DFT results

Formula & System & Method & Remark & Dopant scattering potential for electrons (rms matrix element times cell volume, between states 0.54 Å⁻¹ apart and 0.04 eV from the band edge) [eV Å³] \\
\hline
yttrium-doped cubic SrTiO$_{3}$ (space group Pm-3m), 3.7% Sr-site substitution, 6.2×10²⁰ cm⁻³ & periodic dopants in charge state q = 0, undoped lattice parameters from r2SCAN, w/o SOC & TASK on r2SCAN geometries & not checked against measurements; forms that distort the whole host were lower & 2 \\